First-principles data

Task: estimate the r2SCAN meta-GGA result for a Zn atom (neighbours O at 1.93, 2.02, 2.02 and 2.27 Å; H at 1.88 Å; nearest metal Zn at 2.96 Å; 1.88 Å from the defect) at an O vacancy with one H 2.3 Å away (charge 0; as H on metal; the missing O was bonded to 1 Ga and 2 Zn; the metals nearest to the vacant site are Ga at 1.6 Å, Zn at 2.0 Å, Zn at 2.7 Å, Ga at 3.0 Å and Ga at 3.7 Å) in a-InGaZnO4 at a low density of 5.53 g/cm³ (remark: not checked against measurements; a learned potential made the glass; the structure isn't a minimum in HSE06; it may ionize in a larger cell; the isotropic part lacks core polarization; this form is never the stable one in HSE06).
Answer: isotropic ⁶⁷Zn hyperfine coupling 15.8 MHz, principal ⁶⁷Zn hyperfine value (smallest in size) 11.2 MHz, principal ⁶⁷Zn hyperfine value (middle in size) 14.4 MHz and principal ⁶⁷Zn hyperfine value (largest in size) 21.7 MHz

Task: estimate the r2SCAN meta-GGA result for a Zn atom (neighbours O at 1.90, 1.94 and 2.01 Å; nearest metal Ga at 2.86 Å; 1.89 Å from the defect) at an O vacancy holding one H (charge 0; as H on metal; the missing O was bonded to 1 Ga and 2 Zn; nearest metals Ga at 1.6 Å, Zn at 1.9 Å, Zn at 1.9 Å, Zn at 2.9 Å and Ga at 3.2 Å) in amorphous gallium zinc oxide with an atomic Ga:Zn ratio of 1:5 (remark: not checked against measurements; a learned potential made the glass; it may ionize in a larger cell; the isotropic part lacks core polarization; this form is never the stable one in HSE06).
Answer: isotropic ⁶⁷Zn hyperfine coupling 122 MHz, principal ⁶⁷Zn hyperfine value (smallest in size) 113 MHz, principal ⁶⁷Zn hyperfine value (middle in size) 116 MHz and principal ⁶⁷Zn hyperfine value (largest in size) 136 MHz

Task: estimate the r2SCAN meta-GGA result for a Zn atom (neighbours O at 1.91, 1.94, 1.98 and 2.02 Å; nearest metal Zn at 2.94 Å; 4.19 Å from the defect) at an O vacancy (charge +1; the missing O was bonded to 2 Ga and 2 Zn; nearest metals Zn at 1.8 Å, Zn at 1.8 Å, Ga at 2.1 Å, Ga at 2.4 Å and Ga at 3.5 Å) in amorphous gallium zinc oxide with an atomic Ga:Zn ratio of 2:1 (remark: not checked against measurements; a learned potential made the glass; the isotropic part lacks core polarization; this form is never the stable one in HSE06).
Answer: isotropic ⁶⁷Zn hyperfine coupling 27.3 MHz, principal ⁶⁷Zn hyperfine value (smallest in size) 26.3 MHz, principal ⁶⁷Zn hyperfine value (middle in size) 26.7 MHz and principal ⁶⁷Zn hyperfine value (largest in size) 29.0 MHz